Simulation summary

We ran HISS on the (010) surface of Zr2Ti3N5 (Immm) (4.4 Å film) (remark: doubtful) and found that its mean density of states in a window of roughly ±0.2 eV centred on EF is 0.400 states/eV per atom.

When the (110) face of orthorhombic Nb₂CN (Cmc2₁) (t_film = 4.1 Å) is calculated with r²SCAN+SOC, the WF is 2.8 eV.

When the (100) face of tetragonal ordered Hg₀.₇₅Zn₀.₂₅Se (I4̄2m) (t_film = 9.0 Å) is calculated with hybrid DFT (HSE06), the calculated band gap is 1.6 eV.

When Ti substituting for V (site 2 of 2) in V3Mo8 (C2/m) (1 in 9) is calculated with DFT (r2SCAN), the mean density of states in a window of roughly ±0.4 eV centred on EF is 0.553 states/eV per atom.

When a Ge_C center in GaTi₂C MAX phase (P6₃/mmc) (1 out of 8) is calculated with DFT-PBEsol, the mean density of states in a window of roughly ±0.4 eV centred on EF is 0.427 states/eV per atom.

When the (110) face of monoclinic In₂Ag₂GeO₆ (C2/m) (t_film = 9.4 Å) is calculated with r²SCAN+D3(BJ)-ATM, the surface formation energy is 1.2 J/m2.

When the (010) face of monoclinic InAg₂Sr₂ (C2/c) (t_film = 12.2 Å) is calculated with hybrid DFT (HSE06), the mean density of states in a window of roughly ±0.2 eV centred on EF is 0.613 states/eV per atom.

When the (11-20) surface of Ga4AlAs4Sb (R3m) (4.1 Å film) is calculated with optPBE-vdW, the valence band maximum below the vacuum level is 5.3 eV.